DFT results

According to HSE06 on r2SCAN+rVV10 geometries, wz-AlN:Ca,Ti with 8.33% Ca and 8.33% Ti as percentages of all cation sites ((0001) film, equibiaxial strain -1%, one SQS realization (Al₄₀Ca₄Ti₄N₄₈), lowest unconstrained path found for polarization switching in 48 f.u.) (remark: not checked against measurements) has a ΔEsw (switching barrier) of 82.3 meV per formula unit.

At the r2SCAN level, wz-GaN:Mg,Ta with 16.7% Mg and 8.33% Ta as percentages of all cation sites (zero pressure, single Ga₃₆Mg₈Ta₄N₄₈ SQS realization, lowest switching path found with all atoms free to move independently, 48 f.u.) (remark: not checked against measurements) shows a ΔEsw (switching barrier) of 100.1 meV per formula unit.

At the r2SCAN+rVV10 level, polar orthorhombic (Pca21) Hf₀.₅Zr₀.₅O₂ with Ba on 6.25% of the cation sites and W on 6.25% of the cation sites (stress-free cell, one SQS of composition Hf₁₄Zr₁₄Ba₂W₂O₆₄, uniform +P to -P reversal, polar ↔ spacer layers) (remark: not checked against measurements) shows a ΔEsw (switching barrier) of 20.7 meV per formula unit, an E_reversed − E_initial (dopants fixed in place) of -10.5 meV per formula unit and a ferroelectric polarization Ps along c, half of the total reversal 2P_s of 48.7 μC/cm2.

At the LDA level, wurtzite AlN with Ga on 8.33% of the cation sites and Lu on 8.33% of the cation sites (stress-free, one quasi-random Al40Ga4Lu4N48 cell, lowest unconstrained path found for polarization reversal in 48 formula units) (remark: not checked against measurements) shows a ΔEsw (switching barrier) of 88.6 meV per formula unit.

At the r2SCAN level, polar orthorhombic (Pca21) HfO2 with Ce on 12.5% of the cation sites ((001) film at -2% biaxial strain, one quasi-random Hf28Ce4O64 cell, uniform polarization reversal with oxygen crossing the cation planes, through Pbcm) (remark: not checked against measurements) shows a ΔEsw (switching barrier) of 158.1 meV per formula unit, an E_reversed − E_initial (dopants fixed in place) of -0.2 meV per formula unit and a ferroelectric polarization Ps along c, half of the total reversal 2P_s of 71.8 μC/cm2.

At the PBEsol level, Gd-substituted wurtzite GaN (33.3% cation-site substitution) ((0001) film, equibiaxial strain -1%, one SQS realization (Ga₃₂Gd₁₆N₄₈), lowest unconstrained path found for polarization switching in 48 f.u.) (remark: not checked against measurements; may be too low) shows a ΔEsw (switching barrier) of 47.5 meV per formula unit.

According to PBEsol, wurtzite AlN with Ca on 2.08% of the cation sites and O on 2.08% of the anion sites (zero stress, single Al₄₇CaN₄₇O SQS, homogeneous polarization switching via the nonpolar h-BN-like phase) (remark: not checked against measurements) has a ΔEsw (switching barrier) of 186.1 meV per formula unit, an E_reversed − E_initial (dopants fixed in place) of 0.0 meV per formula unit and a ferroelectric polarization Ps along c, half of the total reversal 2P_s of 130.9 μC/cm2.

At the r2SCAN+rVV10 level, Pca21-phase HfO₂ doped with 12.5% Y and 6.25% Ti (cation-site basis) and containing 3.12% compensating O vacancies (O-site basis) (stress-free cell, one SQS of composition Hf₂₆Y₄Ti₂O₆₂, uniform +P to -P reversal, polar ↔ spacer layers) (remark: not checked against measurements; the polar phase is strongly distorted) shows a ΔEsw (switching barrier) of 60.3 meV per formula unit, an E_reversed − E_initial (dopants fixed in place) of 50.8 meV per formula unit and a ferroelectric polarization Ps along c, half of the total reversal 2P_s of 40.4 μC/cm2.

According to HSE06 on r2SCAN+rVV10 geometries, Co-substituted wurtzite ZnO (4.17% cation-site substitution) (zero stress, single Zn₄₆Co₂O₄₈ SQS, homogeneous polarization switching via the nonpolar h-BN-like phase) (remark: not checked against measurements; a structure has almost no gap, so the k-mesh may be too coarse) has a ΔEsw (switching barrier) of 132.4 meV per formula unit.

At the PBEsol level, polar orthorhombic (Pca21) ZrO₂ with Ga on 3.12% of the cation sites and V on 3.12% of the cation sites (zero pressure, single Zr₃₀GaVO₆₄ SQS realization, lowest switching path found with all atoms free to move independently, 32 f.u.) (remark: not checked against measurements) shows a ΔEsw (switching barrier) of 11.1 meV per formula unit.

According to HSE06 on r2SCAN+rVV10 geometries, wurtzite GaN with Be on 16.7% of the cation sites and Ge on 16.7% of the cation sites (stress-free, one quasi-random Ga32Be8Ge8N48 cell, uniform polarization reversal through the layered hexagonal structure) (remark: not checked against measurements) has a ΔEsw (switching barrier) of 466.8 meV per formula unit.

At the HSE06 on r2SCAN+rVV10 geometries level, polar orthorhombic (Pca21) ZrO2 with uncompensated vacancies on 3.12% of the O sites ((111) film at 0% biaxial strain, Zr32O62 cell, uniform polarization reversal with the polar and spacer layers swapping roles) (remark: not checked against measurements) shows a ΔEsw (switching barrier) of 41.6 meV per formula unit.

At the r2SCAN+rVV10 level, wz-AlN:Mg,Si with 8.33% Mg and 8.33% Si as percentages of all cation sites ((0001) film, equibiaxial strain 0%, one SQS realization (Al₄₀Mg₄Si₄N₄₈), lowest unconstrained path found for polarization switching in 48 f.u.) (remark: not checked against measurements) shows a ΔEsw (switching barrier) of 83.1 meV per formula unit.

At the LDA level, Pca2₁ HfO₂ with 6.25% Y on cation sites, compensated by vacancies on 1.56% of O sites (biaxially strained (0%) (001) film, single Hf₃₀Y₂O₆₃ SQS, coherent polarization reversal, O-crossing path through Pbcm (cation planes traversed)) (remark: not checked against measurements) shows a ΔEsw (switching barrier) of 164.8 meV per formula unit, an E_reversed − E_initial (dopants fixed in place) of 2.8 meV per formula unit and a ferroelectric polarization Ps along c, half of the total reversal 2P_s of 67.0 μC/cm2.

According to r2SCAN+rVV10, polar orthorhombic (Pca21) ZrO2 with Ca on 6.25% of the cation sites and Ta on 12.5% of the cation sites (stress-free, one quasi-random Zr26Ta4Ca2O64 cell, lowest unconstrained path found for polarization reversal in 32 formula units) (remark: not checked against measurements) has a ΔEsw (switching barrier) of 23.5 meV per formula unit.

According to PBEsol, polar orthorhombic (Pca21) HfO2 with Tm on 6.25% of the cation sites and compensating vacancies on 1.56% of the O sites (stress-free, one quasi-random Hf30Tm2O63 cell, uniform polarization reversal through the tetragonal structure) (remark: not checked against measurements; the tetragonal structure is distorted) has a ΔEsw (switching barrier) of 61.7 meV per formula unit, an E_reversed − E_initial (dopants fixed in place) of 12.9 meV per formula unit and a ferroelectric polarization Ps along c, half of the total reversal 2P_s of 49.9 μC/cm2.